DFT results

[r²SCAN+rVV10] ordered Cd₀.₂Zn₀.₈Te (space group P3m1): formation energy from the elements = -0.51 eV per atom
[r²SCAN+rVV10] Sc₅C (space group R3̄m): formation energy from the elements = -0.26 eV per atom
[DFT-r2SCAN] SrBi₃ (space group Pm3̄m): formation energy from the elements = -0.48 eV per atom
[DFT-r2SCAN] Na₃₂O₁₅ (space group Im3̄m), without spin polarization: formation energy from the elements = -1.27 eV per atom
[DFT-r2SCAN] Zr₃N₂ (space group R3̄m): formation energy from the elements = -1.59 eV per atom
[DFT-r2SCAN] V16CuGa7C8 (space group P-6m2), no spin: formation energy from the elements = -0.55 eV per atom
[DFT-r2SCAN] orthorhombic CuS (space group Cmcm): formation energy from the elements = -0.29 eV per atom [experimental value: CuS (hexagonal, P63/mmc): formation enthalpy = -53 kJ/mol]
[DFT-r2SCAN] Tl₃F₅ (space group Pnma): formation energy from the elements = -2.01 eV per atom
[DFT-HSE06] alpha-Bi₂Ti₄O₁₁: formation energy from the elements = -2.61 eV per atom
[r²SCAN+U] Cr₈TiMo₇F₄₈ (space group R3̄): formation energy from the elements = -2.98 eV per atom
[DFT-r2SCAN] SmCo₉Si₂ (space group I4₁/amd): formation energy from the elements = -0.21 eV per atom
[DFT-r2SCAN] ZrTiPd (space group Amm2): formation energy from the elements = -0.42 eV per atom